Calculated properties

1. aqueous oxidation of the Si-Si bond of SiH-Si under the dimer of a nine-atom cage cut from Si(100) and capped with H (a cluster model of silicon) by peracetic acid, concerted oxidation with 3 additional explicit waters, etchant concentration 1 mol L⁻¹: ωB97M-V/C-PCM//B3LYP-D4 (remark: this method missed its lab check) Gibbs free energy of the reactant complex relative to the separated reactants at 25 °C 33.5 kJ/mol, Gibbs energy of the transition state relative to the separated reactants (2 Si-O bonds form, Si-Si breaks, O-O breaks and 4 H transfers, 25 °C) 128.2 kJ/mol, free energy of the product complex with respect to the isolated reactants at 25 °C -448.2 kJ/mol
2. the aqueous oxidation of the Ge-Ge bond of GeH(GeH3)(OH)-GeH3 (a cluster model of germanium) by peracetic acid, 3 further explicit waters, etchant at 1 mol/L, multistep oxidation: PBE0-D3(BJ)/SMD//B3LYP-D4 (remark: this method missed its lab check) Gibbs free energy of the reactant complex relative to the separated reactants at 25 °C 11.7 kJ/mol, Gibbs free energy of the first transition state (Ge-O bond formation and 2 H transfers) relative to the separated reactants at 25 °C 75.1 kJ/mol, Gibbs free energy of the first intermediate (adduct) relative to the separated reactants at 25 °C 75.8 kJ/mol, ΔG of the second intermediate vs. separated reactants (adduct, 25 °C) 26.1 kJ/mol, Gibbs energy of the third transition state relative to the separated reactants (Ge-O forms, Ge-Ge breaks and O-O breaks, 25 °C) 93.6 kJ/mol, free energy of the product complex with respect to the isolated reactants at 25 °C -345.1 kJ/mol
3. aqueous Si(CH$_2$SiH$_3$)(OH)$_2$-NHSiH$_3$ + F⁻ reaction (Si–N cleavage, SiCN cluster model), 3 additional explicit water molecules, 1 M etchant, associative mechanism: PBE0-D3(BJ)/SMD//B3LYP-D4 (remark: this method missed its lab check) Gibbs free energy of the reactant complex relative to the separated reactants at 25 °C 15.6 kJ/mol, Gibbs free energy of the first transition state (Si-F bond formation) relative to the separated reactants at 25 °C 54.9 kJ/mol, Gibbs free energy of the first intermediate (adduct) relative to the separated reactants at 25 °C 46.1 kJ/mol, ΔG(separated reactants → TS2) at 25 °C (H transfer) 77.0 kJ/mol, ΔG of the second intermediate vs. separated reactants (adduct, 25 °C) 66.6 kJ/mol, free energy of the product complex with respect to the isolated reactants at 25 °C 3.7 kJ/mol
4. aqueous cleavage of the Hf-N bond of Hf(NH2)3-NHHf(NH2)3 (a cluster model of a nitrogen-rich nitride of Hf) by HF2⁻, 3 additional explicit water molecules, 1 M etchant, pathway in which the metal first binds the incoming group: LC-ωPBE-D3(BJ)/SMD//B3LYP-D4 (remark: this method missed its lab check; includes the metal's uptake of water; the metal may hold too few waters; forms with a further bridge, which can be much lower, were left out) Gibbs free energy of the reactant complex relative to the separated reactants at 25 °C -340.2 kJ/mol, ΔG of the first intermediate (bond unbroken, new non-aqua ligand on the metal) vs. separated reactants at 25 °C -410.1 kJ/mol, free energy of the second transition state (formation of the Hf–F bond) relative to the isolated reactants at 25 °C -362.8 kJ/mol, ΔG of the second intermediate vs. separated reactants (bond intact, new ligand other than H2O on the metal, 25 °C) -428.4 kJ/mol, free energy of the H-transfer transition state TS3 relative to the isolated reactants at 25 °C -410.6 kJ/mol, G$_{rel}$ of intermediate 3 (bond intact, new non-H2O ligand on metal, zero at separated reactants, 25 °C) -427.7 kJ/mol
5. aqueous-phase hydrolysis of the Si-O linkage by H$_3$O⁺ in the Si(OH)$_2$F-OSi(OH)$_3$ cluster representing SiO$_2$, 3 additional explicit water molecules, 1 M etchant, associative mechanism: r²SCAN-D4/SMD//B3LYP-D4 (remark: this method missed its lab check; probably too high, as the hydronium must stay beside the bond) Gibbs free energy of the reactant complex relative to the separated reactants at 25 °C 16.6 kJ/mol, Gibbs free energy of the first transition state (Si-O bond formation) relative to the separated reactants at 25 °C 61.0 kJ/mol, Gibbs free energy of the first intermediate (adduct) relative to the separated reactants at 25 °C 52.1 kJ/mol, ΔG of the second intermediate vs. separated reactants (adduct, 25 °C) 68.7 kJ/mol, relative free energy ΔG of the adduct INT3 at 25 °C with the separated reactants as reference 70.3 kJ/mol, free energy of the product complex with respect to the isolated reactants at 25 °C 43.1 kJ/mol
6. reaction of HF(aq) with the low-k SiOCH model cluster Si(OSiH$_3$)$_2$(OH)-CH$_3$ that cleaves the Si–C bond, 3 additional explicit water molecules, 1 M etchant, associative mechanism: r²SCAN-D4/SMD//B3LYP-D4 (remark: this method missed its lab check) Gibbs free energy of the reactant complex relative to the separated reactants at 25 °C 22.0 kJ/mol, Gibbs free energy of the first transition state (Si-F bond formation and 2 H transfers) relative to the separated reactants at 25 °C 59.7 kJ/mol, ΔG of the adduct intermediate with respect to the separate reactants at 25 °C 55.9 kJ/mol, free energy of the second transition state (Si–C bond breaking and hydrogen transfer) relative to the isolated reactants at 25 °C 153.3 kJ/mol, free energy of the product complex with respect to the isolated reactants at 25 °C -86.3 kJ/mol
7. the aqueous cleavage of the Si-Si bond of Si(SiH3)(PH2)(OH)-SiH3 (a cluster model of silicon with phosphorus) by water, 3 further explicit waters, in pure water, associative path: r²SCAN-D4/SMD//B3LYP-D4 (remark: this method missed its lab check) Gibbs free energy of the reactant complex relative to the separated reactants at 25 °C 11.1 kJ/mol, ΔG of the adduct intermediate with respect to the separate reactants at 25 °C 83.8 kJ/mol, TS2 free energy relative to the sum of the isolated reactants (Si-Si breaking, transfer of 2 H, T = 25 °C) 104.0 kJ/mol, free energy of the product complex with respect to the isolated reactants at 25 °C -72.0 kJ/mol
8. OH⁻-mediated Ge–Si bond scission in the SiGe model cluster GeH(SiH$_3$)(OH)-SiH$_3$ in water, 3 additional explicit water molecules, 1 M etchant, associative mechanism: ωB97M-V/SMD//B3LYP-D4 (remark: this method missed its lab check) Gibbs free energy of the reactant complex relative to the separated reactants at 25 °C 12.3 kJ/mol, free energy of TS1 (Ge–O formation with H transfer) relative to the isolated reactants at 25 °C 34.5 kJ/mol, Gibbs free energy of the first intermediate (adduct) relative to the separated reactants at 25 °C 30.8 kJ/mol, relative free energy of TS2 at 25 °C (Ge-Si cleavage, separated reactants taken as zero) 78.3 kJ/mol, G(INT2) − G(separated reactants) at 25 °C (bond broken, new group on the center) 74.2 kJ/mol, free energy of the H-transfer transition state TS3 relative to the isolated reactants at 25 °C 84.8 kJ/mol
9. splitting of the silicon–chlorine bond of SiH$_2$(SiH$_3$)–Cl (a cluster mimicking silicon etched with a halogen) by solvent water with assistance from HF, 3 additional explicit water molecules, 1 M etchant, associative mechanism: PBE0-D3(BJ)/SMD//B3LYP-D4 (remark: this method missed its lab check) Gibbs free energy of the reactant complex relative to the separated reactants at 25 °C 29.3 kJ/mol, ΔG of the adduct intermediate with respect to the separate reactants at 25 °C 24.3 kJ/mol, relative Gibbs energy of TS2 (Si-Cl cleavage and H transfer, 25 °C, separated reactants = 0) 28.7 kJ/mol, free energy of the product complex with respect to the isolated reactants at 25 °C 6.9 kJ/mol
10. Si–O bond cleavage in Si(OSiH$_3$)$_3$-OSiH$_3$ (a cluster model of SiO$_2$) by HF together with H$_3$O⁺ in aqueous solution, associative mechanism, 3 additional explicit waters, preformed etchant complex at 1 mol/L: ωB97M-V/SMD//B3LYP-D4 (remark: this method missed its lab check) Gibbs free energy of the reactant complex relative to the separated reactants at 25 °C 40.3 kJ/mol, Gibbs free energy of the first transition state (Si-F bond formation and 2 H transfers) relative to the separated reactants at 25 °C 74.0 kJ/mol, Gibbs free energy of the first intermediate (adduct) relative to the separated reactants at 25 °C 68.5 kJ/mol, ΔG of the second intermediate vs. separated reactants (adduct, 25 °C) 56.7 kJ/mol, free energy of the product complex with respect to the isolated reactants at 25 °C 27.7 kJ/mol
11. aqueous cleavage of the Si-N bond of Si(NH2)3-NH2 (a cluster model of silicon nitride) by water (helped by NH4⁺), 3 additional explicit water molecules, 1 M etchant, associative mechanism: ωB97M-V/C-PCM//B3LYP-D4 (remark: this method missed its lab check) Gibbs free energy of the reactant complex relative to the separated reactants at 25 °C 12.0 kJ/mol, free energy of TS1 (Si–O formation with H transfer) relative to the isolated reactants at 25 °C 50.5 kJ/mol, ΔG of the adduct intermediate with respect to the separate reactants at 25 °C -1.9 kJ/mol, relative free energy of TS2 at 25 °C (Si-N cleavage, separated reactants taken as zero) -0.7 kJ/mol, free energy of the product complex with respect to the isolated reactants at 25 °C -80.5 kJ/mol
12. aqueous cleavage of the Si-N bond of Si(NH2)2(OH)-NHSiH3 (a cluster model of silicon nitride) by HO2⁻ (keeping its O-O bond), 3 additional explicit water molecules, 1 M etchant, associative mechanism: LC-ωPBE-D3(BJ)/SMD//B3LYP-D4 (remark: this method missed its lab check) Gibbs free energy of the reactant complex relative to the separated reactants at 25 °C 0.0 kJ/mol, Gibbs free energy of the first transition state (Si-O bond formation) relative to the separated reactants at 25 °C 46.5 kJ/mol, Gibbs free energy of the first intermediate (adduct) relative to the separated reactants at 25 °C -1.4 kJ/mol, ΔG of the second intermediate vs. separated reactants (adduct, 25 °C) 30.0 kJ/mol, G$_{rel}$ of the 3rd TS (Si-N bond-breaking step, T = 25 °C, zero at isolated reactants) 48.2 kJ/mol, free energy of the product complex with respect to the isolated reactants at 25 °C -4.9 kJ/mol
13. HF$_2$⁻-mediated Si–Ge bond breaking with NH$_4$⁺ participation in the SiGe model compound Si(GeH$_3$)(OH)$_2$-GeH$_3$ in water, associative mechanism, 3 additional explicit waters, preformed etchant complex at 1 mol/L: r²SCAN-D4/SMD//B3LYP-D4 (remark: this method missed its lab check) Gibbs free energy of the reactant complex relative to the separated reactants at 25 °C 7.8 kJ/mol, Gibbs free energy of the first transition state (Si-F bond formation) relative to the separated reactants at 25 °C 40.1 kJ/mol, Gibbs free energy of the first intermediate (adduct) relative to the separated reactants at 25 °C 29.5 kJ/mol, relative free energy of TS2 at 25 °C (Si-Ge cleavage, separated reactants taken as zero) 35.1 kJ/mol, G(INT2) − G(separated reactants) at 25 °C (bond broken, new group on the center) 19.3 kJ/mol, Gibbs free energy of TS3 (3 H transfers) relative to the separated reactants at 25 °C 13.5 kJ/mol
14. aqueous cleavage of the Si-Si bond of SiH-Si at a corner of a ten-atom cage cut from silicon and capped with H, as on a (111) face (a cluster model of silicon) by HF, 3 additional explicit water molecules, 1 M etchant, associative mechanism: ωB97M-V/C-PCM//B3LYP-D4 (remark: this method missed its lab check) Gibbs free energy of the reactant complex relative to the separated reactants at 25 °C 37.3 kJ/mol, Gibbs free energy of the first transition state (Si-F bond formation and 2 H transfers) relative to the separated reactants at 25 °C 100.5 kJ/mol, G$_{TS2}$ − ΣG(isolated reactants) at 25 °C (cleavage of the Si–Si bond and transfer of H) 138.3 kJ/mol, free energy of the product complex with respect to the isolated reactants at 25 °C -8.3 kJ/mol
15. solution-phase Si-Si bond oxidation of Si(OH)$_3$-SiH$_3$ (Si cluster model, oxidizer: Cl$_2$, solvent: water), concerted oxidation with 3 additional explicit waters, etchant concentration 1 mol L⁻¹: r²SCAN-D4/SMD//B3LYP-D4 (remark: this method missed its lab check) Gibbs free energy of the reactant complex relative to the separated reactants at 25 °C 20.1 kJ/mol, Gibbs energy of the transition state relative to the separated reactants (2 Si-Cl bonds form, Si-Si breaks and Cl-Cl breaks, 25 °C) 44.2 kJ/mol, free energy of the product complex with respect to the isolated reactants at 25 °C -400.8 kJ/mol
16. Ge(GeH$_3$)$_3$-GeH$_3$ + HF reaction in water (Ge-Ge cleavage, Ge cluster model), direct reaction in 1 M etchant without forming an adduct, 3 extra explicit solvent waters: ωB97M-V/SMD//B3LYP-D4 (remark: this method missed its lab check) Gibbs free energy of the reactant complex relative to the separated reactants at 25 °C 27.2 kJ/mol, Gibbs free energy of the transition state (Ge–F formation, Ge–Ge cleavage and 4 H transfers) relative to the separated reactants at 25 °C 175.0 kJ/mol, free energy of the product complex with respect to the isolated reactants at 25 °C 41.1 kJ/mol
17. aqueous-phase hydrolysis of the Si-O linkage by H$_3$O⁺ in the Si(OSiH$_3$)$_2$(OH)-OSiH$_3$ cluster representing SiO$_2$, 3 additional explicit water molecules, 1 M etchant, associative mechanism: ωB97M-V/SMD//B3LYP-D4 (remark: this method missed its lab check; probably too high, as the hydronium must stay beside the bond) Gibbs free energy of the reactant complex relative to the separated reactants at 25 °C 36.4 kJ/mol, Gibbs free energy of the first transition state (Si-O bond formation) relative to the separated reactants at 25 °C 85.3 kJ/mol, Gibbs free energy of the first intermediate (adduct) relative to the separated reactants at 25 °C 83.9 kJ/mol, free energy of the third transition state (Si-O bond breaking with hydrogen transfer) with respect to the isolated reactants at 25 °C 88.2 kJ/mol, free energy of the product complex with respect to the isolated reactants at 25 °C 53.4 kJ/mol
18. attack of H$_3$PO$_4$(aq) that breaks the Si–N bond of Si(OH)$_3$-NH$_2$ (a cluster representing silicon nitride), 1 further explicit water, etchant at 1 mol/L, associative path: PBE0-D3(BJ)/SMD//B3LYP-D4 (remark: this method missed its lab check) Gibbs free energy of the reactant complex relative to the separated reactants at 25 °C -24.9 kJ/mol, Gibbs free energy of the first transition state (Si-O bond formation) relative to the separated reactants at 25 °C -9.1 kJ/mol, ΔG of the adduct intermediate with respect to the separate reactants at 25 °C -41.4 kJ/mol, relative Gibbs energy of TS2 (Si-N cleavage and H transfer, 25 °C, separated reactants = 0) -16.1 kJ/mol, free energy of the product complex with respect to the isolated reactants at 25 °C -84.2 kJ/mol
19. the aqueous oxidation of the Si-H bond of SiH(SiH3)2-H (a cluster model of silicon) by H2O2 with HCl, 3 further explicit waters, etchant at 1 mol/L, its parts already together, one-step oxidation: LC-ωPBE-D3(BJ)/SMD//B3LYP-D4 (remark: this method missed its lab check) Gibbs free energy of the reactant complex relative to the separated reactants at 25 °C 31.7 kJ/mol, Gibbs energy of the transition state relative to the separated reactants (Si-O forms, H-O forms, Si-H breaks, O-O breaks and H transfer, 25 °C) 161.5 kJ/mol, free energy of the product complex with respect to the isolated reactants at 25 °C -400.1 kJ/mol
20. the aqueous cleavage of the Sn-O bond of Sn(CH3)(OH)2-OSn(OH)2CH3 (a cluster model of a tin-oxo resist) by F⁻, 3 further explicit waters, etchant at 1 mol/L, a path on which the metal first binds the new group: PBE0-D3(BJ)/SMD//B3LYP-D4 (remark: this method missed its lab check; includes the metal's uptake of water; the metal may hold too few waters; forms with a further bridge, which can be much lower, were left out) Gibbs free energy of the reactant complex relative to the separated reactants at 25 °C 12.1 kJ/mol, relative free energy of the pre-cleavage intermediate carrying a new non-aqua ligand on the metal (25 °C, sum of isolated reactants set to zero) -20.7 kJ/mol, relative free energy of TS2 at 25 °C (Sn-O cleavage, separated reactants taken as zero) 11.0 kJ/mol, free energy of the product complex with respect to the isolated reactants at 25 °C 1.0 kJ/mol
21. Ge(GeH$_3$)$_2$(OH)-GeH$_3$ + HF reaction in water (Ge-Ge cleavage, Ge cluster model), direct reaction in 1 M etchant without forming an adduct, 3 extra explicit solvent waters: r²SCAN-D4/SMD//B3LYP-D4 (remark: this method missed its lab check) Gibbs free energy of the reactant complex relative to the separated reactants at 25 °C 12.4 kJ/mol, Gibbs energy of the first transition state relative to the separated reactants (Ge-F forms, Ge-Ge breaks and 2 H transfers, 25 °C) 130.8 kJ/mol, relative free energy of the post-cleavage intermediate carrying a new group on its center (25 °C, sum of isolated reactants set to zero) 123.4 kJ/mol, free energy of the product complex with respect to the isolated reactants at 25 °C 10.9 kJ/mol
22. Si–N bond cleavage in the silicon nitride cluster model Si(NHSiH$_3$)$_2$(OH)-NHSiH$_3$ by HF with HCl in aqueous solution, associative mechanism, 3 additional explicit waters, preformed etchant complex at 1 mol/L: ωB97M-V/SMD//B3LYP-D4 (remark: this method missed its lab check) Gibbs free energy of the reactant complex relative to the separated reactants at 25 °C -2.7 kJ/mol, Gibbs free energy of the first transition state (Si-F bond formation and 2 H transfers) relative to the separated reactants at 25 °C 24.7 kJ/mol, Gibbs free energy of the first intermediate (adduct) relative to the separated reactants at 25 °C -14.8 kJ/mol, ΔG of the second intermediate vs. separated reactants (adduct, 25 °C) -38.8 kJ/mol, G$_{rel}$ of the 3rd TS (Si-N bond-breaking step, T = 25 °C, zero at isolated reactants) -31.7 kJ/mol, free energy of the product complex with respect to the isolated reactants at 25 °C -67.3 kJ/mol
23. Si–O bond-breaking step in the wet etching of SiO$_2$ (modeled by the Si(OH)$_3$-OSi(OH)$_3$ cluster) by CH3COOH(aq), 3 additional explicit water molecules, 1 M etchant, associative mechanism: ωB97M-V/SMD//B3LYP-D4 (remark: this method missed its lab check) Gibbs free energy of the reactant complex relative to the separated reactants at 25 °C 7.9 kJ/mol, Gibbs free energy of the first transition state (Si-O bond formation) relative to the separated reactants at 25 °C 63.8 kJ/mol, Gibbs free energy of the first intermediate (adduct) relative to the separated reactants at 25 °C 59.2 kJ/mol, ΔG(separated reactants → TS2) at 25 °C (H transfer) 69.6 kJ/mol, ΔG of the second intermediate vs. separated reactants (adduct, 25 °C) 67.0 kJ/mol, G$_{rel}$ of the 3rd TS (Si-O bond-breaking step, T = 25 °C, zero at isolated reactants) 72.8 kJ/mol
24. the aqueous cleavage of the Si-O bond of Si(OH)2F-OSiH3 (a cluster model of SiO2) by H2O2 (keeping its O-O bond), 3 further explicit waters, etchant at 1 mol/L, associative path: LC-ωPBE-D3(BJ)/SMD//B3LYP-D4 (remark: this method missed its lab check) Gibbs free energy of the reactant complex relative to the separated reactants at 25 °C 17.6 kJ/mol, Gibbs free energy of the first intermediate (adduct) relative to the separated reactants at 25 °C 59.1 kJ/mol, ΔG(separated reactants → TS2) at 25 °C (H transfer) 78.2 kJ/mol, ΔG of the second intermediate vs. separated reactants (adduct, 25 °C) 75.1 kJ/mol, G$_{rel}$ of the 3rd TS (Si-O bond-breaking step, T = 25 °C, zero at isolated reactants) 83.5 kJ/mol, free energy of the product complex with respect to the isolated reactants at 25 °C 51.9 kJ/mol
25. Si–Si bond cleavage in the silicon cluster model SiH$_2$(SiH$_3$)-SiH$_3$ by two HF molecules in aqueous solution, 3 additional explicit water molecules, 1 M preassociated etchant, direct pathway without adduct formation: PBE0-D3(BJ)/SMD//B3LYP-D4 (remark: this method missed its lab check) Gibbs free energy of the reactant complex relative to the separated reactants at 25 °C 29.1 kJ/mol, Gibbs free energy of the transition state (Si–F formation, Si–Si cleavage and 5 H transfers) relative to the separated reactants at 25 °C 126.0 kJ/mol, free energy of the product complex with respect to the isolated reactants at 25 °C -22.5 kJ/mol
26. aqueous cleavage of the Si-O bond of SiF3-OSO2OH (a cluster model of SiO2 in sulfuric acid) by H3PO4, 3 additional explicit water molecules, 1 M etchant, associative mechanism: ωB97M-V/SMD//B3LYP-D4 (remark: this method missed its lab check) Gibbs free energy of the reactant complex relative to the separated reactants at 25 °C -39.1 kJ/mol, Gibbs free energy of the first transition state (Si-O bond formation) relative to the separated reactants at 25 °C -31.0 kJ/mol, Gibbs free energy of the first intermediate (adduct) relative to the separated reactants at 25 °C -57.1 kJ/mol, free energy of the second transition state (formation of the Si–O bond) relative to the isolated reactants at 25 °C -39.2 kJ/mol, ΔG of the second intermediate vs. separated reactants (adduct, 25 °C) -70.1 kJ/mol, free energy of the third transition state (Si-O bond breaking with hydrogen transfer) with respect to the isolated reactants at 25 °C -32.9 kJ/mol
27. Si–O bond cleavage in Si(OH)$_3$-OSn(OH)$_3$ (tin silicate cluster model) by HF with H$_3$O⁺ in aqueous solution, associative mechanism, 3 additional explicit waters, preformed etchant complex at 1 mol/L: r²SCAN-D4/SMD//B3LYP-D4 (remark: this method missed its lab check; includes the metal's uptake of water; the metal may hold too few waters; forms with a further bridge, which can be much lower, were left out) Gibbs free energy of the reactant complex relative to the separated reactants at 25 °C -70.6 kJ/mol, free energy of TS1 (Si–F formation with H transfer) relative to the isolated reactants at 25 °C -27.2 kJ/mol, Gibbs free energy of the first intermediate (adduct) relative to the separated reactants at 25 °C -41.8 kJ/mol, Gibbs free energy of TS2 (2 H transfers) relative to the separated reactants at 25 °C -38.2 kJ/mol, ΔG of the second intermediate vs. separated reactants (adduct, 25 °C) -59.3 kJ/mol, G$_{rel}$ of the 3rd TS (Si-O bond-breaking step, T = 25 °C, zero at isolated reactants) -41.1 kJ/mol
28. the aqueous cleavage of the Si-Ge bond of SiH(GeH3)(OH)-GeH3 (a cluster model of SiGe) by F⁻, 3 further explicit waters, etchant at 1 mol/L, associative path: PBE0-D3(BJ)/SMD//B3LYP-D4 (remark: this method missed its lab check) Gibbs free energy of the reactant complex relative to the separated reactants at 25 °C 17.7 kJ/mol, Gibbs free energy of the first transition state (Si-F bond formation) relative to the separated reactants at 25 °C 43.4 kJ/mol, Gibbs free energy of the first intermediate (adduct) relative to the separated reactants at 25 °C 30.3 kJ/mol, relative free energy of TS2 at 25 °C (Si-Ge cleavage, separated reactants taken as zero) 41.4 kJ/mol, G(INT2) − G(separated reactants) at 25 °C (bond broken, new group on the center) 36.5 kJ/mol, free energy of the H-transfer transition state TS3 relative to the isolated reactants at 25 °C 40.8 kJ/mol
29. aqueous Ge-H bond breaking on germanium (GeH(GeH$_3$)$_2$-H cluster) with NH$_3$ as the etching species, direct reaction in 1 M etchant without forming an adduct, 3 extra explicit solvent waters: ωB97M-V/SMD//B3LYP-D4 (remark: this method missed its lab check) Gibbs free energy of the reactant complex relative to the separated reactants at 25 °C 27.0 kJ/mol, relative free energy of the post-cleavage intermediate carrying a new group on its center (25 °C, sum of isolated reactants set to zero) 165.5 kJ/mol, Gibbs free energy of TS2 (2 H transfers) relative to the separated reactants at 25 °C 174.2 kJ/mol, free energy of the product complex with respect to the isolated reactants at 25 °C 50.1 kJ/mol
30. aqueous-phase hydrolysis of the In-O linkage by H$_3$O⁺ in the InF$_2$(H$_2$O)-OIn(OH)$_2$(H$_2$O) cluster representing In$_2$O$_3$, with 3 extra water molecules treated explicitly, 1 mol L⁻¹ etchant, via hydrolysis: r²SCAN-D4/SMD//B3LYP-D4 (remark: this method missed its lab check; includes the metal's uptake of water; the metal may hold too few waters; forms with a further bridge, which can be much lower, were left out) Gibbs free energy of the reactant complex relative to the separated reactants at 25 °C -102.1 kJ/mol, G(TS) − ΣG(isolated reactants) for In–O bond cleavage at 25 °C -54.1 kJ/mol, free energy of the product complex with respect to the isolated reactants at 25 °C -64.2 kJ/mol
31. neutral aqueous hydrolysis of ScF$_2$(H$_2$O)–OSc(OH)$_2$(H$_2$O) (a cluster mimicking Sc$_2$O$_3$) at the Sc–O bond, hydrolysis pathway, in pure water, 3 extra water molecules treated explicitly: ωB97M-V/SMD//B3LYP-D4 (remark: this method missed its lab check; includes the metal's uptake of water; the metal may hold too few waters; forms with a further bridge, which can be much lower, were left out) Gibbs free energy of the reactant complex relative to the separated reactants at 25 °C -81.5 kJ/mol, G(TS) − ΣG(isolated reactants) for Sc–O bond cleavage at 25 °C -24.8 kJ/mol, free energy of the product complex with respect to the isolated reactants at 25 °C -45.6 kJ/mol
32. aqueous Si–O bond-breaking reaction between H2O and Si(OH)$_3$-OGe(OH)$_3$ (a molecular model of the oxide of SiGe), 3 additional explicit water molecules, pure water, associative mechanism: LC-ωPBE-D3(BJ)/SMD//B3LYP-D4 (remark: this method missed its lab check) Gibbs free energy of the reactant complex relative to the separated reactants at 25 °C 3.6 kJ/mol, Gibbs free energy of the first intermediate (adduct) relative to the separated reactants at 25 °C 53.8 kJ/mol, Gibbs free energy of TS2 (2 H transfers) relative to the separated reactants at 25 °C 76.7 kJ/mol, ΔG of the second intermediate vs. separated reactants (adduct, 25 °C) 68.2 kJ/mol, relative free energy ΔG of the adduct INT3 at 25 °C with the separated reactants as reference 63.4 kJ/mol, free energy of the product complex with respect to the isolated reactants at 25 °C 15.9 kJ/mol